Simulation summary

CdF6Si (Fm-3m, No. 225) (at 16 GPa) was studied in HISS, where its calculated band gap equals 9.89 eV. Within DFT (PBEsol), rock-salt TiN (Fm-3m) (+2.4% biaxial strain in the (111) plane, other dimensions held) is found to have a resistivity from phonons at 300 K (in the basal plane) of 18.68 μΩ cm, a resistivity from phonons at 300 K (along c) of 17.63 μΩ cm, an electron-phonon coupling constant λ of 0.769 and an electrons' mean free path at 300 K of 3.463 nm. In the lab, unstrained TiN (Fm-3m) shows a resistivity of 25 μΩ cm (bulk) and a resistivity of 21.7 μΩ cm (bulk). CGeSi10 (P3m1, No. 156) was studied in DFT-LDA, where its energy of formation equals 0.18 eV/atom. Within DFT (PBEsol), CuHfS4Y (Imma, No. 74) is found to have an energy of formation of -1.50 eV/atom. Within r2SCAN+D3(BJ), CaCdO6Sn2 (Imm2, No. 44) (remark: doubtful) is found to have a hole mass (harmonic mean over directions) of 1.972 m_e. Within PBEsol+D3(BJ), BeCd2S2Se (Imm2, No. 44) is found to have a volume of 21.2 Å³/atom. NiB4 (R-3m) (+1% biaxial strain in the (0001) plane) was studied in MACE-MPA-0 (machine-learned potential) (remark: without LO-TO splitting), where its top optical phonon equals 734 cm-1. Within DFT (PBEsol), alpha-AgGaO2 (R-3m) (+6.75% shear strain between [1-100] and [11-20]) is found to have an energy relative to the unstrained cell of 13.21 meV/atom and a shear stress of 5.231 GPa.